First-principles data

Within r2SCAN-D4/SMD//B3LYP-D4 with no outer waters, aqueous complex formation ([Cu(H₂O)₆]^2+ + C₅H₇NO₄^2- = [Cu(C₅H₇NO₄)(H₂O)₃] + 3 H₂O) (ligand, in any protonation state: L-glutamate) (remark: the same calculation in ωB97M-V/SMD missed its lab check; the method's mean absolute error on like measurements is 8.8 log units) is found to have a decadic logarithm of the complexation constant at 25 °C of 26.1.
Within r2SCAN+rVV10, the band of the antisymmetric deformation of GeH3 bonded to Si (2 modes per cell) at the reacting site before the step GeH3* → GeH* + H2(g) (at two bonded surface atoms (Si-GeH3 and Si-H)) on otherwise hydrogen-covered silicon (110) face (in-plane cell area of 1.3 nm²) (remark: not checked against measurements; this method's intensities are noisy on Si and Ge, and weak ones by twofold or more) is found to have an out-of-plane IR intensity per cell of 1.7 km/mol.
Within HSE06, monoclinic (P21/c) Hf0.5Zr0.5O2 with S on 6.25% of the anion sites (0 GPa, Hf₁₆Zr₁₆O₆₀S₄ quasirandom supercell, single configuration) is found to have a mean strain-clamped static permittivity, electronic plus ionic of 20.5, a lowest principal static dielectric constant at constant strain of 17.6, an intermediate principal value of the clamped static dielectric tensor of 21.0 and a largest eigenvalue of the static dielectric tensor at fixed strain of 22.8.
The reaction N-H* + HfCp2Cl2 → N-Hf(C5H5)2Cl* + HCl (HfCp2Cl2 = dichlorobis(cyclopentadienyl)hafnium) on NH₂/NH₃-terminated AlN(0001), with NH₂ on 3/4 and NH₃ on 1/4 of the topmost Al atoms (A = 1.00 nm² per cell) was studied in rev-vdW-DF2//r2SCAN+rVV10 (remark: not checked against measurements; crowded by its periodic images; the polar slab has an unscreened field), where its ΔE, separated reactants → separated products equals 1.59 eV.
Within HSE06 on r2SCAN geometries, an O atom (bonded to 2 In and 2 Ga; 3.51 Å from the defect) at an O vacancy holding one H (charge +1; as H on metal; the missing O was bonded to 3 Ga; nearest metals Ga at 1.9 Å, Ga at 2.1 Å, Ga at 2.3 Å, In at 3.0 Å and Ga at 3.4 Å) in amorphous ternary oxide containing indium and gallium in a mole ratio of 1 to 5 (remark: such values missed their lab check; a learned potential made the glass) is found to have a C_Q(¹⁷O) of 2.06 MHz.
N-bonded Hi⁺ at the (213̄0) 180° domain wall in w-GaN (array of kinks spaced 2.5 cells apart on an IDB*, wall moves as the kinks move, defect of charge +1, wall area 87 Å²/defect) was studied in LDA on r2SCAN+rVV10 geometries (remark: not checked against measurements), where its energy barrier for moving the defect-free domain wall over the same wall area equals 1.146 eV.
Within transition-state theory on r2SCAN+rVV10, (2,4-dimethylpentadienyl)(ethylcyclopentadienyl)ruthenium adsorbed on a full inhibitor layer of 3-hexyne (bound by hexyne → C6H9* + ½ H2; 2.8 per nm²), less one molecule per cell, on TiN(100) (clean surface) (supercell area 1.78 nm², p_gas = 10 Pa) (remark: not checked against measurements; its electronic state is in doubt; with estimated vibrations) is found to have a log₁₀ of the equilibrium fractional surface coverage of the undissociated molecule at 250 °C, reactions excluded of -6.2.
Within r²SCAN, O-deficient, N-doped monoclinic ZrO₂ (P21/c), 3.12% of anion sites holding N and 1.56% of O sites empty for charge neutrality (lattice-matched to the (001) plane of the polar phase at +2% biaxial strain, in its own lowest-energy orientation, Zr₃₂O₆₁N₂ supercell) (remark: not checked against measurements) is found to have a minimum pseudocubic lattice parameter of 5.174 angstrom, an intermediate-length cell edge in the pseudocubic setting of 5.176 angstrom and a length of the longest pseudocubic cell edge of 5.387 angstrom.
A Hf atom (in H5HfO3Si; bonded to 3 O, and to 2 O of the surface) of the adsorbed product of the step Hf-O-H* + SiH3(NiPr2) → Hf-O-SiH3* + HNiPr2 (earlier: HfCl4 binds at O-H and loses Cl as HCl, then H2O replaces the grafted group's Cl with OH, releasing HCl (three times)) on α-cristobalite SiO2(101) with 4.9 single silanols per nm² (coverage 0.61 per nm²) was studied in r2SCAN ΔSCF on r2SCAN+rVV10 geometries (remark: its lab check passed, but had no case like this; its calibration, in a metal, may not carry over; the product may have lower forms; less sure for a transition metal in a compound), where its hafnium 4f7/2 ionisation energy referred to the adsorbate-free surface's vacuum level after calibration against a single measured line equals 22.77 eV.
An interstitial aluminum atom (Alᵢ) in wurtzite GaN (P6₃mc, hexagonal) (charge state +3, free-carrier scattering neglected, defect concentration 1 × 10²⁰ cm⁻³, directionally averaged) was studied in r2SCAN + T-matrix and Boltzmann transport (remark: this method missed its lab check on dopants that give free carriers; the defect's scattering is probably a little low), where its lattice thermal conductivity κL at room temperature for a boundary mean free path of 20 nm equals 12.7 W/(m K), its lattice thermal conductivity κL at room temperature for a boundary mean free path of 100 nm equals 22.5 W/(m K) and its lattice thermal conductivity κL at room temperature for a boundary mean free path of 1000 nm equals 38.4 W/(m K).
one Y atom on a free-standing pristine SnS₂ monolayer with the octahedral 1T structure (in the ground-state configuration) was studied in r2SCAN+rVV10, where its atom–sheet distance, measured from the sheet's mid-plane equals 0.46 angstrom, its net Bader charge of Y equals 2.00 e and its distance of closest approach between Y and S atoms equals 2.62 angstrom.
Re on Pt's site in free-standing monolayer 1T-PtSe2 was studied in r2SCAN+rVV10 (remark: such values missed their lab check), where its donor level (+1/0) above Ev equals -0.03 eV, its donor level (+1/0) below Ec equals 1.60 eV, its defect level ε(+1/0) with respect to the vacuum level equals -5.98 eV, its acceptor level (0/-1) above Ev equals 1.69 eV, its acceptor level (0/-1) below Ec equals -0.11 eV and its defect level ε(0/-1) with respect to the vacuum level equals -4.26 eV.
Within HSE06, an N dangling bond (backed by two Si) with added H near the interface of SiO2 on Si3N4 (depth in a-Si₃N₄ = 2.9 Å, relative to interface 2) (remark: one site in one model) is found to have a total spin magnetisation in charge state 0 of 0.00 Bohr magnetons.
An interstitial helium atom (Heᵢ) in diamond-cubic Ge (at the lowest point of the migration energy curve) was studied in HSE06 (remark: the same calculation in r2SCAN missed its lab check), where its relaxation volume in charge state 0 equals 4.5 Å³.
the reaction cyclo[C(CHC)CHCHCHCHCH]* + O* → cyclo[C(CC)CHCHCHCHCH]* + OH* on Ru(10-15) was studied in rev-vdW-DF2 (remark: not checked against measurements), where its surface reaction energy ΔE, each adsorbate in its own cell equals 0.46 eV.
Within PBEsol on r2SCAN geometries, an added Al atom in a-Y₂Si₂O₇ (net charge +3, mean of the cells) (remark: not checked against measurements; a learned potential made the glass; a lower path may be missing) is found to have a diffusion barrier for 10 Å of travel starting at the global-minimum site of 4.17 eV.
Within transition-state theory on optB88-vdW//r2SCAN+rVV10 (no better than guessing on published processes), the initial uptake of MoCl5 after the inhibitor benzaldehyde (100 Pa; a layer with a one-molecule gap in each cell wherever it stays) on clean W(110) vs. a-Si₃N₄ bearing 4.3 NH₂/nm² and 4.3 NH/nm² (precursor partial pressure 10 Pa) (remark: r2SCAN+rVV10 missed its lab check on sticking probabilities; first steps on ideal surfaces, not a film's selectivity; one patch of a glass that a learned potential made; the slab has a lower form; this approach missed its lab check on selectivity; uptake on Si3N4 may be too high; uptake on W(110) may be too high) is found to have a lg of the substrate-to-substrate uptake rate ratio, W(110) divided by Si₃N₄, T = 250 °C of 0.0, a lg of the substrate-to-substrate uptake rate ratio, W(110) divided by Si₃N₄, T = 400 °C of 0.0 and a lg of the substrate-to-substrate uptake rate ratio, W(110) divided by Si₃N₄, T = 550 °C of 0.4.
An O atom (neighbours Ga at 1.94 Å (which has 4 O), Zn at 2.06 Å (5 O), In at 2.07 Å (6 O), In at 2.23 Å (5 O)) in amorphous 2:1:1 indium-gallium-zinc oxide (pristine, quenched model 4, 1 eV broadening, energies calibrated against the measured ZnO peak) was studied in LAK with a full core hole on r2SCAN geometries (remark: such values missed their lab check; a learned potential made the glass), where its leading-edge position of the O K-edge XAS at σ_abs = 0.25 Mb equals 531.92 eV, its centre of gravity of the oxygen K-edge X-ray absorption spectrum over 528–548 eV equals 538.82 eV, its 1st peak energy in O K-XANES (of 3 peaks) equals 533.8 eV, its E_peak (O K-edge XAS, 2nd of 3 peaks) equals 537.4 eV and its hν at O K-edge XAS peak 3 of 3 equals 539.8 eV.
Within rev-vdW-DF2//r2SCAN+rVV10, bis(ethylcyclopentadienyl)ruthenium adsorbed on a full inhibitor layer of butanethiol (bound by BuSH → C4H9S* + ½ H2; 6.1 per nm²), less one molecule per cell, on bare Co(0001) surface (A = 1.47 nm² per cell) (remark: not checked against measurements) is found to have a molecular adsorption energy, E(surface + molecule) − E(surface) − E(molecule) of -0.49 eV.
A free-standing 0.75 nm thick (100) film of RuAl (Pm-3m) (5 atomic layers, both faces Al-terminated) was studied in RPBE on rescaled r2SCAN geometries (remark: not checked against measurements), where its energy per atom relative to the bulk crystal at 0 K (excess atoms referenced to Al metal) equals 0.131 eV/atom and its nominal-area surface energy γ (0 K, excess atoms at the chemical potential of bulk Al metal) equals 0.58 J/m².
aqueous Ge-Si scission with HF₂⁻ as the etching species (Ge(SiH₃)(OH)₂-SiH₃ cluster for SiGe) (1 further explicit water, etchant at 1 mol/L, associative path) was studied in ωB97M-V/SMD//B3LYP-D4 (remark: this method missed its lab check; the change with temperature is unreliable; rough, as its top isn't a saddle; with so few waters the separated reactants lie too high, so the etchant seems too reactive; ωB97M-V's barriers for Ge and SiGe are far above those from measured etch rates), where its maximum Gibbs energy rise from the reactants or any minimum to a later transition state at 80 °C equals 139.3 kJ/mol and its log10 k (Eyring, per bond, k in s⁻¹, 80 °C, 1 M etchant) equals -7.7.
the gas-phase ligand exchange Co(acac)2 + BH3 → CoH(acac) + BH2OC(CH3)(CHC(CH3)(O)) (acac: acetylacetonate) was studied in transition-state theory with Eckart tunneling on PW6B95-D3(BJ)//ωB97X-D3(BJ) (remark: not checked against measurements), where its decadic logarithm of the reaction rate constant in cm³ per molecule per second at 100 °C in the high-pressure limit equals -15.8, its decadic logarithm of the reaction rate constant in cm³ per molecule per second at 200 °C in the high-pressure limit equals -15.3, its decadic logarithm of the reaction rate constant in cm³ per molecule per second at 300 °C in the high-pressure limit equals -15.0 and its decadic logarithm of the reaction rate constant in cm³ per molecule per second at 400 °C in the high-pressure limit equals -14.7.
Within r2SCAN+rVV10, the reaction Y-O + HF → Y-F + H-O of one molecule with one Y-O bond in amorphous Y2Si2O7 (at one 2.26 Å bond picked for a low transition state and for a low product, with the attacked Y bonded to 8 O, and the leaving O to 1 Si and 2 Y at angles of 98° and 141° to the bond) (remark: this method missed its lab check on reaction energies; a learned potential made the glass; other bonds change too; the search is unsure in glasses with a metal; the molecule falls apart with no barrier; the attacked bond doesn't fully break) is found to have an energy change on reaction, starting from the free gas and the gas-free glass (negative when favoured) of -2.31 eV.
A Ga atom (bonded to 5 O; to 4 O without the defect; 2.77 Å from the defect) at interstitial H (charge +1; as a hydroxyl; nearest metals Zn at 2.3 Å, Zn at 2.3 Å, Zn at 2.7 Å, Zn at 2.7 Å and Ga at 2.8 Å) in amorphous 2:1:3 indium-gallium-zinc oxide was studied in LAK on r2SCAN geometries (remark: such values missed their lab check; a learned potential made the glass), where its ⁷¹Ga NMR quadrupolar coupling parameter C_Q equals 12.8 MHz.